Computed values

We ran ωB97M-V//ωB97X-D3(BJ) on gaseous MnCp(CO)(NCMe) (name: (acetonitrile)(carbonyl)(cyclopentadienyl)manganese) (remark: a ground state's spin is unsure; spin-contaminated) and found that its Mn 3d share of the extra electron's orbital in the rearranged anion is 42 %, its C 2p share of the extra electron's orbital in the rearranged anion is 36 %, its O 2p share of the extra electron's orbital in the rearranged anion is 17 % and its root-mean-square radius of the extra electron's orbital in the rearranged anion is 1.6 Å.